## barium yttrium scandium selenide (Ba2YScSe5) [#36]
DFT-PBEsol results
atomic volume: 28.4 Å3/atom

## aluminum antimonide, (110)-oriented surface, film thickness 8.7 Å
r2SCAN+rVV10 results
ionization potential: 5.12 eV
experiment: ionisation energy 5.22 eV (single crystal, (110) face, 2e+17 carriers per cm³, 300 K, p-type, photoemission threshold)

## palladium, Cu substitutional (Cu_Pd), x_Cu = 6.25%
DFT-PBEsol results
remark: doubtful
near-Fermi-level density of states (DOS, window half-width ≈ 0.4 eV): 1.489 states/eV per atom

## δ-Ni3Ta, (100)-oriented surface, film thickness 6.4 Å
DFT-PBEsol results
work function: 4.68 eV